Computed values

PBE+D3(BJ) gives orthorhombic W₂S₃Te in Imm2 (uniaxial strain ∥ [100]: +1%, transverse dimensions constant) a harmonic average of the effective mass of holes over crystal directions of 2.098 m_0, a strain energy E_s of 1.187 meV per atom and a σ (uniaxial, tension positive) of 2.073 GPa. LDA gives tetragonal Ba₂TiSnO₆ in P4/mmm ([100] axis strained uniaxially by +1.5%) (remark: doubtful) a harmonic average of the effective mass of holes over crystal directions of 1.125 m_0. GLLB-SC gives tetragonal Cu₂InAlSe₄ in I-4 ([100] axis strained uniaxially by +3%) a harmonic average of the effective mass of holes over crystal directions of 0.251 m_0. LAK predicts that La2LuAl3O9 in Cmmm has a harmonic average of the effective mass of holes over crystal directions of 0.898 m_0. GGA-PBE predicts that Ge3Si3N8 in Pm (+1.2% biaxial strain in the (100) plane) has a harmonic average of the effective mass of holes over crystal directions of 1.187 m_0 and a half-trace of the in-plane stress tensor (compression negative) of 4.249 GPa. LDA predicts that elpasolite Cs₂AgSbCl₆ has a harmonic average of the effective mass of holes over crystal directions of 0.342 m_0. LDA gives trigonal Zn₄Ta₂O₉ in P-3c1 (biaxial ε_∥ = +2%, (10-10) plane) (remark: doubtful) a harmonic average of the effective mass of holes over crystal directions of 1.486 m_0 and a strain energy E_s of 6.524 meV per atom. GGA-PBEsol gives orthorhombic Mg₅SSe₂Te₂ in Imm2 (remark: doubtful) a harmonic average of the effective mass of holes over crystal directions of 0.751 m_0. GGA-PBE gives orthorhombic WMoO₆ in Pmm2 (biaxial ε_∥ = -2.4%, (001) plane) (remark: doubtful: the gap is so narrow that the bands may be inverted) a harmonic average of the effective mass of holes over crystal directions of 1.579 m_0. LDA predicts that tetragonal NaLiAsPN₄ in I-4 ([001] axis strained uniaxially by +1.5%) (remark: doubtful) has a harmonic average of the effective mass of holes over crystal directions of 1.410 m_0. GGA-PBE gives trigonal CsAgCl₂ in P-3m1 (remark: doubtful) a harmonic average of the effective mass of holes over crystal directions of 1.669 m_0. GGA-PBEsol predicts that KNbO3 in P4mm (-2.25% uniaxial strain along [110]) (remark: doubtful: two programs disagree under PBEsol) has a harmonic average of the effective mass of holes over crystal directions of 1.489 m_0.